gaseous Nb(SH)5 (name: pentakis(sulfanyl)niobium) was studied in ωB97M-V//ωB97X-D3(BJ), where its S 3p share of the orbital emptied by vertical ionization equals 97 % and its root-mean-square radius of the orbital emptied by vertical ionization equals 2.3 Å.

An Al atom (in C4H10Al; bonded to 2 C, and to O of the surface) of reacted AlEt3 (split into C4H10Al (on O) and C2H5 (on Si)) on SiO2 (amorphous, Si-CH3 coverage 4.1 nm⁻²) (at a coverage of 0.69/nm²) was studied in HSE06 ΔSCF on r2SCAN+rVV10 geometries (remark: its lab check passed, but had no case like this; one small patch, and a learned potential made the glass; its calibration, in a metal, may not carry over; other products may be lower), where its core-level Al 2p3/2 binding energy (from the vacuum level of the adsorbate-free surface, calibrated to one measured line) equals 79.13 eV.